crystal; symmetry; system; method; result; measured
Nb2ThO6; #12; -; r²SCAN; "density 6.70 g/cm³; energy above competing phases 89 meV/atom; cohesive energy 7.15 eV/atom"; -
AlFeLiSi; #216; ISPIN = 1; r²SCAN; "density 4.27 g/cm³; cohesive energy 3.72 eV/atom; states at Fermi level 0.854 per eV per atom"; -
SnAgZr; #186; -; r²SCAN; "density 8.49 g/cm³; energy above competing phases 96 meV/atom; cohesive energy 4.24 eV/atom; states at Fermi level 0.34 per eV per atom"; -
TaSi2; Cmcm; -; r2SCAN+rVV10; "density 8.86 g/cm³; cohesive energy 6.26 eV/atom; states at Fermi level 0.367 per eV per atom"; TaSi2 (P6222): density 9.1 g/cm³ (ceramic, 298 K)
PbCl6; P4/mmm; -; r2SCAN+rVV10; "density 3.42 g/cm³; energy above competing phases 129 meV/atom; cohesive energy 2.18 eV/atom"; -
Al2Y3; #127; -; GGA-PBEsol; "density 4.17 g/cm³; states at Fermi level 1.20 per eV per atom"; Al2Y3 (phase not stated): density 4.101 g/cm³ (X-ray density)
SiSe2; #14; -; r2SCAN+rVV10; "density 3.87 g/cm³; energy above competing phases -504 meV/atom; cohesive energy 3.91 eV/atom"; SiSe2 (phase not stated): density 3.665 g/cm³, cohesive energy 3.61 eV per atom (heats of formation)
PtBe2; Fm-3m; -; r²SCAN; "density 9.35 g/cm³; cohesive energy 4.73 eV/atom; states at Fermi level 0.259 per eV per atom"; -
SeO2; #62; -; r2SCAN+rVV10; "density 4.40 g/cm³; energy above competing phases 21 meV/atom; cohesive energy 3.53 eV/atom"; SeO2 (selenolite, tetragonal, P42/mbc): density 4.161 g/cm³ (299 K, X-ray diffraction)
GaMn3H; #99; -; r²SCAN; "density 6.97 g/cm³; energy above competing phases -38 meV/atom; cohesive energy 3.14 eV/atom; states at Fermi level 0.46 per eV per atom"; -
GaAuNa; #44; -; r²SCAN; "density 7.81 g/cm³; cohesive energy 2.79 eV/atom; states at Fermi level 0.34 per eV per atom"; -
Zn2Cd3Hg2Mg; #38; -; r²SCAN; "density 9.24 g/cm³; energy above competing phases 92 meV/atom; cohesive energy 1.07 eV/atom; states at Fermi level 0.27 per eV per atom"; -
Co9Y2Li3O18; #12; -; r²SCAN; "density 5.40 g/cm³; energy above competing phases 44 meV/atom; cohesive energy 5.18 eV/atom"; -
Cs2LiRhCl6; Fm-3m; -; r2SCAN+rVV10; "density 3.91 g/cm³; energy above competing phases 50 meV/atom; cohesive energy 3.46 eV/atom"; -
Pt3Th2Te; #99; -; r²SCAN; "density 12.70 g/cm³; cohesive energy 6.40 eV/atom; states at Fermi level 0.466 per eV per atom"; -
anti-Ruddlesden-Popper Sr4Sb2O; I4/mmm; -; r2SCAN+rVV10; "density 4.79 g/cm³; energy above competing phases -78 meV/atom; cohesive energy 4.16 eV/atom"; -
PtTe2; P-3m1; -; r2SCAN+D4; "density 9.91 g/cm³; energy above competing phases -81 meV/atom; states at Fermi level 0.40 per eV per atom"; density 10.16 g/cm³ (moncheite)
Rh8Mg5As3; #221; -; r²SCAN; "density 8.54 g/cm³; energy above competing phases 93 meV/atom; cohesive energy 4.31 eV/atom; states at Fermi level 0.70 per eV per atom"; -
ScCa2LiO4; #5; -; r²SCAN; "density 3.39 g/cm³; cohesive energy 5.76 eV/atom"; -
DyCu2S2I; P-3m1; -; r²SCAN; density 5.58 g/cm³; -
Sn2BaTe2S; #31; -; r²SCAN; "density 5.53 g/cm³; cohesive energy 3.63 eV/atom"; -
InPb2Cl5; #140; -; r2SCAN+rVV10; "density 5.45 g/cm³; energy above competing phases 20 meV/atom; cohesive energy 3.26 eV/atom"; -
CrGaCoS4; #156; -; r2SCAN+rVV10; "density 3.93 g/cm³; energy above competing phases 83 meV/atom; cohesive energy 4.20 eV/atom"; -
ZnK2O2; #72; -; r²SCAN; "density 3.49 g/cm³; energy above competing phases -18 meV/atom; cohesive energy 3.25 eV/atom"; density 3.36 g/cm³ (orthorhombic)